DFT results

optB88-vdW gives rock-salt NaF a νTO(Γ) of 254 cm^-1. As measured, it has a zone-centre TO phonon of 246 cm⁻¹ (far-infrared spectroscopy). HSE06 with spin-orbit coupling gives Rb4Ge(P2S6)2 in C2/c, no. 15 (geometry: r2SCAN-rVV10) a calculated direct band gap of 3.20 eV. MS2 gives Y2Fe14B in P42/mnm, no. 136 a unit-cell parameter a of 8.637 angstrom and a unit cell dimension c of 11.855 angstrom. When Y2Fe14B (P42/mnm) is measured, a = 8.757, c = 12.026 Å (tetragonal). revPBE predicts that Ti4Ni2O in Fd-3m, no. 227 has a spin moment at the Ti site of 0.17 μB and a spin moment at the Ni site of 0.09 μB. r²SCAN+D3 gives cubic BP a highest Γ-point phonon frequency including LO-TO splitting of 834 cm^-1 and a longitudinal-optical (LO) phonon frequency at the Brillouin zone center of 834 cm^-1. Measurements on BP (F-43m) find a zone-centre LO phonon of 103.4 meV (zincblende, 300 K, Raman). revPBE gives LiZnPO4 in Cc a unit-cell parameter a of 17.682 angstrom, a b-axis lattice constant of 10.001 angstrom, a unit cell dimension c of 17.592 angstrom and a unit-cell angle β of 110.94 deg. LC-ωPBE predicts that CaTaO2N in Pmc21, no. 26 (single point on the r2SCAN geometry) has a calculated direct band gap of 7.68 eV. In the lab, CaTaO2N (Pnma) shows an optical gap of 2.48 eV (powder, 298 K, approximate absorption onset, UV-Vis reflectance). HSE06 hybrid DFT predicts that tetragonal BiOI in P4/nmm, no. 129 has a formation enthalpy of -0.93 eV per atom.